crystal & theory & remark & reaction energy with each species adsorbed separately [eV] \\
\hline
the reaction cyclo[C(CH3)CCCHCH(O)]* + O* → cyclo[C(CH2)CCCHCH(O)]* + OH* on Ir(100) & r2SCAN+rVV10//rev-vdW-DF2 & not checked against measurements & -0.14 \\